Calculations on vacancy-compensated La-doped Pca2₁ ZrO2, La on 6.25% of cation sites and vacancies on 1.56% of O sites ((111) film at -1% biaxial strain, one quasi-random Zr30La2O63 cell) with r²SCAN+rVV10 yield an average polar distortion amplitude per anion, measured from the fluorite positions of 0.280 angstrom.
Calculations on vacancy-compensated Er-doped Pca2₁ Hf0.5Zr0.5O2, Er on 6.25% of cation sites and vacancies on 1.56% of O sites ((001) film at +2% biaxial strain, one quasi-random Hf15Zr15Er2O63 cell) with r²SCAN+rVV10 yield an average polar distortion amplitude per anion, measured from the fluorite positions of 0.252 angstrom.